## Hf$_2$TiO$_6$ [No. 29]
r2SCANh results
mean atomic volume: 10.9 Å^3/atom

## Ag$_2$Be$_7$Te$_8$ [No. 115]
r2SCAN+rVV10 results
mean atomic volume: 22.7 Å^3/atom

## LiAlGe$_6$ [No. 2]
r2SCAN+rVV10 results
mean atomic volume: 21.0 Å^3/atom

## Ru$_3$Pt$_3$Ga$_{10}$ [No. 118]
r2SCAN results
mean atomic volume: 15.2 Å^3/atom

## TaW$_6$ [No. 166]
r2SCAN+D4 results
mean atomic volume: 16.1 Å^3/atom

## Tm5Mg2S8 [I4/mmm]
r2SCAN results
mean atomic volume: 20.6 Å^3/atom

## ZnTcO$_3$ [No. 29]
r2SCAN results
mean atomic volume: 10.5 Å^3/atom

## Li$_2$HfTaIrPtGa$_2$ [No. 160]
HSE06 results
mean atomic volume: 14.8 Å^3/atom

## Ti$_4$GeN$_3$ [No. 194]
r2SCAN+rVV10 results
mean atomic volume: 11.0 Å^3/atom

## Tc3N2 [R-3m]
r2SCAN results
mean atomic volume: 10.5 Å^3/atom

## PbZnO$_2$ [No. 61]
r2SCAN results
mean atomic volume: 15.3 Å^3/atom

## BaLaSe$_2$ [No. 166]
PBEsol results
mean atomic volume: 30.5 Å^3/atom